DFT results

1. Al5Sb3Te3 in Pmm2: WC hole mass (harmonic mean over directions) 0.670 m_e
2. ordered In0.5Al0.5Sb in R3m, (0001) plane strained biaxially by +2%: DFT (r2SCAN) hole mass (harmonic mean over directions) 0.287 m_e, energy relative to the unstrained cell 8.284 meV/atom, mean in-plane stress, positive in tension 1.989 GPa
3. C4H12Si in Pnma, at 4 gigapascals: non-SCC DFTB+LJ (tight binding) (remark: doubtful) hole mass (harmonic mean over directions) 8.823 m_e
4. BAlN2 in Pca2_1: DFT-PBEsol hole mass (harmonic mean over directions) 0.656 m_e
5. C6H6N4O2 in P-1, at 6 gigapascals: r²SCAN+D3(BJ) (remark: doubtful: the cell isn't fully relaxed) hole mass (harmonic mean over directions) 4.183 m_e
6. C22H12S4 in P-1, at 3 gigapascals: rVV10 (remark: doubtful: the cell isn't fully relaxed) hole mass (harmonic mean over directions) 3.617 m_e
7. LaYO3 in P-6m2, +0.8% biaxial strain in the (0001) plane: DFT (LDA) hole mass (harmonic mean over directions) 1.544 m_e, energy relative to the unstrained cell 1.535 meV/atom, mean in-plane stress, positive in tension 1.708 GPa
8. Al7P2As3Sb2 in R3m: DFT-PBEsol hole mass (harmonic mean over directions) 0.270 m_e
9. rock-salt barium oxide in Fm-3m, shear strain of +4.5% between the [001] and [110] directions: rMGGAC (remark: doubtful) hole mass (harmonic mean over directions) 1.050 m_e
10. Ba2AlNbO6 in Fm-3m, +1% biaxial strain in the (111) plane: hybrid DFT (HSE06) (remark: doubtful: the result may have an error that comes from the set-up or the analysis) hole mass (harmonic mean over directions) 1.278 m_e
11. Ba2SiSe2S2 in P21/m: DFT (r2SCAN) (remark: doubtful) hole mass (harmonic mean over directions) 0.540 m_e
12. ZnSnSSe in P6_3mc, (0001)-plane biaxial strain: +1%, cell clamped out of plane: rev-vdW-DF2 hole mass (harmonic mean over directions) 0.598 m_e, energy relative to the unstrained cell 1.291 meV/atom, mean in-plane stress, positive in tension 0.884 GPa
13. carbon diselenide (CSe2) in P4_2/mnm: DFT (LDA) (remark: doubtful) hole mass (harmonic mean over directions) 0.945 m_e
14. 15R-SiC in R3m, +2.25% shear strain between [11-20] and [1-100]: DFT-PBEsol hole mass (harmonic mean over directions) 0.684 m_e, energy relative to the unstrained cell 3.127 meV/atom, shear stress 4.301 GPa [expt.: unstrained SiC (6H, P63mc): hole mass 1 m_e]
15. chalcopyrite cadmium silicon arsenide in I-42d, +2% [001] uniaxial strain: DFT (r2SCAN) hole mass (harmonic mean over directions) 0.164 m_e, energy relative to the unstrained cell 1.470 meV/atom, uniaxial stress, positive in tension 1.057 GPa
16. ZnSc4As4S in R3m, -1.5% uniaxial strain along [11-20]: DFT (r2SCAN) hole mass (harmonic mean over directions) 1.852 m_e, energy relative to the unstrained cell 0.713 meV/atom, uniaxial stress, positive in tension -0.544 GPa
17. Ca4Mg2As2BiSb in Cm: DFT (r2SCAN) hole mass (harmonic mean over directions) 0.475 m_e
18. H2ZnF4 in C2/m: r²SCAN-L (remark: doubtful) hole mass (harmonic mean over directions) 2.776 m_e
19. corundum-type Mg4Ta2O9, at 12 gigapascals: DFT-PBEsol (remark: doubtful) hole mass (harmonic mean over directions) 1.249 m_e
20. baddeleyite-type hafnium oxide, shear strain of +3% between the [010] and [001] directions: DFT-PBEsol (remark: doubtful) hole mass (harmonic mean over directions) 2.665 m_e
21. wurtzite lithium bromide, at 3 gigapascals: DFT-PBEsol hole mass (harmonic mean over directions) 0.915 m_e
22. C5FeO5 in C2/c, at 2 gigapascals: DFT (LDA) (remark: doubtful) hole mass (harmonic mean over directions) 5.662 m_e
23. C2H6Hg in P21/c: rVV10 (remark: doubtful) hole mass (harmonic mean over directions) 2.491 m_e
24. Xe in Fm-3m, at 8 GPa: TASK hole mass (harmonic mean over directions) 0.725 m_e